Calculated properties

At the r2SCAN-D4/SMD//B3LYP-D4 level, the aqueous cleavage of the Sc-N bond of ScCl2(H2O)-NHSc(OH)2(H2O) (a cluster model of ScN) by H2O2 (keeping its O-O bond) (3 further explicit waters, etchant at 1 mol/L, a path on which the metal first binds the new group) (remark: this method missed its lab check; no saddle was found, so a constrained structure stands in for it; includes the metal's uptake of water; the metal may hold too few waters; forms with a further bridge, which can be much lower, were left out) shows a G(TS3, Sc-N breaking) − ΣG(isolated reactants) at 25 °C of -63.0 kJ mol⁻¹. According to r2SCAN ΔSCF, a metal with a share of the trapped electrons at interstitial H (charge -1; with two electrons trapped on metals) in a-InGaZnO₄ (cooling rate 3 K/ps) (remark: not checked against measurements; a learned potential made the glass; without the cell's charged background, about 0.2 eV higher per unit of positive charge; most sites may ionize in a larger cell; some sites aren't minima in HSE06; most sites include a lasting rearrangement of the glass; most sites are probably less stable than at charge +1) has a ΔEB(In 3d) relative to the In average in the defect-free film (mean of 33 sites where the atom is In) of -0.50 eV, a lowest In 3d binding energy shift among 33 In sites with respect to the In average in the defect-free film of -1.22 eV, a ΔBE(In 3d) relative to the In mean in the defect-free film (max of 33 In sites) of -0.05 eV, an In 3d XPS binding-energy shift from the element's average in the defect-free film (mean over the 8 sites 3-fold coordinated by O) of -0.58 eV, an In 3d XPS binding-energy shift from the element's average in the defect-free film (mean over the 18 sites 4-fold coordinated by O) of -0.43 eV and an In 3d XPS binding-energy shift from the element's average in the defect-free film (mean over the 7 sites 5-fold coordinated by O) of -0.59 eV. At the RPBE//rev-vdW-DF2 level, SiHF₂(a) → SiHF(a) + F(a) on Ti₅Si₃(0001)-Si/Ti (remark: not checked against measurements; the program warned about an electronic state) shows a ΔE of reaction with adsorbates at infinite separation of -0.52 eV. According to r2SCAN+rVV10, the band of the antisymmetric N-H stretch of weakly hydrogen-bonded NH2 bonded to Al (2 modes per cell) at the reacting site before the step N-H* + SiMe3(NMe2) → N-SiMe3* + HNMe2 on NH₂/H-terminated AlN(101̄0) (one NH₂ on each surface Al, one H on each surface N) (simulation cell of 0.9 nm²) (remark: not checked against measurements) has an integrated IR absorption intensity per cell, polarised along the surface normal of 0.6 km/mol.